First-principles data

Calculations on SiH$_2$I on Si-terminated tetragonal MoSi$_2$(112) with 8.1 preadsorbed Cl atoms per nm² (slab area 1.24 × 10⁻¹⁴ cm² per cell) with optB88-vdW//rev-vdW-DF2 (remark: the same calculation in rev-vdW-DF2 missed its lab check on clean surfaces; the surface itself rearranges; the layer rearranges into a lower form than its reference; the layer has a lower arrangement that the search missed; may include a further rebuilding of the surface) yield a formation energy (against SiH4(g), HI(g) and H2(g)) of -0.39 eV and a change in adsorption energy from the clean surface (positive if weaker) of 1.39 eV.